Computed values

| crystal | symmetry | method | HSE06 direct–fundamental gap difference including SOC [eV] | HSE06 energy gap without minus with spin-orbit interaction [eV] |
|---|---|---|---|---|
| SnSe | I4mm | HSE06 with spin-orbit coupling | 0.00 | 0.19 |
| BeHCl | Cmc21 | HSE06 with spin-orbit coupling | 0.23 | 0.00 |
| defect chalcopyrite CdIn2Te4 | I-4 | HSE06 with spin-orbit coupling | 0.00 | 0.32 |